Simulation summary

K2YPuTe4 (P2/m) | r2SCAN+rVV10 | 5s orbital population per Te atom (occupied states) 1.7 | centroid of the occupied Te 5s PDOS (E_VBM = 0) -10.32 eV | 5p orbital population per Te atom (occupied states) 4.7 | centroid of the occupied Te 5p PDOS (E_VBM = 0) -1.91 eV
Y5Co2Cu (I4/mcm) | r2SCAN meta-GGA | 4d orbital population per Y atom (occupied states) 2.1 | occupied Y 4d band center relative to the Fermi level -1.60 eV | 3d orbital population per Co atom (occupied states) 7.9 | occupied Co 3d band center relative to the Fermi level -1.94 eV | 3d orbital population per Cu atom (occupied states) 9.7 | occupied Cu 3d band center relative to the Fermi level -3.08 eV
ordered Mg2.5Zn0.5Cu2 (P4/mmm) | r2SCAN meta-GGA | 3d orbital population per Cu atom (occupied states) 9.9 | occupied Cu 3d band center relative to the Fermi level -3.19 eV | 3d orbital population per Zn atom (occupied states) 10 | occupied Zn 3d band center relative to the Fermi level -7.75 eV
FrAm2Cl8 (C2/m) | r2SCAN+rVV10 | 6d orbital population per Am atom (occupied states) 1.9 | 5f orbital population per Am atom (occupied states) 6.1 | occupied Am 5f band center relative to the Fermi level -0.94 eV | 3p orbital population per Cl atom (occupied states) 5.3 | occupied Cl 3p band center relative to the Fermi level -2.04 eV
ordered Cu3Ge0.25Si0.75 (P4/mmm) | r2SCAN meta-GGA | 3p orbital population per Si atom (occupied states) 3.4 | occupied Si 3p band center relative to the Fermi level -4.50 eV
Tl2MgBrCl3 (Immm) | r2SCAN+rVV10 | 6s orbital population per Tl atom (occupied states) 2.0 | centroid of the occupied Tl 6s PDOS (E_VBM = 0) -3.26 eV | 6p orbital population per Tl atom (occupied states) 0.7 | 4p orbital population per Br atom (occupied states) 5.5 | centroid of the occupied Br 4p PDOS (E_VBM = 0) -2.01 eV | 3p orbital population per Cl atom (occupied states) 5.6
TiIr2Al8 (Immm) | r2SCAN meta-GGA | 3d orbital population per Ti atom (occupied states) 3.2 | occupied Ti 3d band center relative to the Fermi level -1.31 eV | 5d orbital population per Ir atom (occupied states) 8.2 | occupied Ir 5d band center relative to the Fermi level -3.45 eV | 3p orbital population per Al atom (occupied states) 2.1 | occupied Al 3p band center relative to the Fermi level -4.00 eV
Ni2O(SO4) (I4_1/amd) | r2SCAN+U | 3d orbital population per Ni atom (occupied states) 8.2 | centroid of the occupied Ni 3d PDOS (E_VBM = 0) -3.34 eV | 3p orbital population per S atom (occupied states) 1.2 | centroid of the occupied S 3p PDOS (E_VBM = 0) -8.45 eV | 2p orbital population per O atom (occupied states) 5.0 | centroid of the occupied O 2p PDOS (E_VBM = 0) -4.62 eV
stringhamite (CaCuSiO4·H2O) | r2SCAN+U | 3d orbital population per Cu atom (occupied states) 9.2 | centroid of the occupied Cu 3d PDOS (E_VBM = 0) -3.36 eV | 1s orbital population per H atom (occupied states) 0.4 | centroid of the occupied H 1s PDOS (E_VBM = 0) -7.30 eV | 3p orbital population per Si atom (occupied states) 0.9 | centroid of the occupied Si 3p PDOS (E_VBM = 0) -4.10 eV
LaCu2InSi (P4/nmm) | r2SCAN meta-GGA | 5d orbital population per La atom (occupied states) 2.3 | occupied La 5d band center relative to the Fermi level -2.33 eV | 4f orbital population per La atom (occupied states) 0.2 | occupied La 4f band center relative to the Fermi level -1.83 eV | 3d orbital population per Cu atom (occupied states) 9.7 | occupied Cu 3d band center relative to the Fermi level -3.27 eV
K2RuOs3O12 (C2) | r2SCAN meta-GGA | 2p orbital population per O atom (occupied states) 4.8 | occupied O 2p band center relative to the Fermi level -4.37 eV
Y8AuTe4Se3 (R-3m) | r2SCAN+rVV10 | 4d orbital population per Y atom (occupied states) 2.2 | occupied Y 4d band center relative to the Fermi level -3.18 eV | 5d orbital population per Au atom (occupied states) 9.4 | occupied Au 5d band center relative to the Fermi level -5.46 eV | 5s orbital population per Te atom (occupied states) 1.6 | occupied Te 5s band center relative to the Fermi level -12.68 eV